Simulation summary

Crystal	Method	Remark	Eb of the adatom relative to the free atom (negative = bound) [eV]
single Mo adatom on Ge-substituted Ru(0001) (Ge in 1/4 of the top layer)	RPBE	the same calculation in r2SCAN+rVV10 missed its lab check on metal adatoms; the added element's arrangement is assumed	-4.263
lone Ag ad-atom on Cu(100)	GGA-PBEsol	the same calculation in r2SCAN+rVV10 missed its lab check on metal adatoms	-2.765
a single Pd adatom on bare θ-TaN(0001), ending in Ta	rev-vdW-DF2	the same calculation in r2SCAN+rVV10 missed its lab check on metal adatoms	-5.080
single Co atom adsorbed on clean MgO(100)	r²SCAN+rVV10	this method missed its lab check on metal adatoms	-1.596
lone Co ad-atom on Rh(100)	r²SCAN+rVV10	this method missed its lab check on metal adatoms; the program warned about an electronic state	-4.488
lone Mo ad-atom on Ag(110)	GGA-PBEsol	the same calculation in r2SCAN+rVV10 missed its lab check on metal adatoms; the adatom is metastable, as it's lower once it enters or rearranges the surface	-2.921
a single Al adatom on Al(111) with Ge in a quarter of its top layer	r²SCAN+rVV10	this method missed its lab check on metal adatoms; the added element's arrangement is assumed	-2.787
single Ru adatom on Ag(1 ML, pseudomorphic)/W(110)	GGA-PBEsol	the same calculation in r2SCAN+rVV10 missed its lab check on metal adatoms; the clean slab's structure differs between functionals; the added element's arrangement is assumed	-3.734
a single Cu adatom on bare monoclinic HfO2(-111)	r²SCAN+rVV10	this method missed its lab check on metal adatoms	-1.669
single H atom adsorbed on clean AlN(10-10)	HSE06+D3(BJ)//r²SCAN+rVV10	not checked against measurements	-2.504
single adatom of Co on a one-layer-thick WS2 sheet	r²SCAN+rVV10	this method missed its lab check on metal adatoms	-2.142
single ruthenium adatom on tantalum (110) subjected to 1.5% in-plane biaxial compression	r²SCAN+rVV10	this method missed its lab check on metal adatoms	-6.934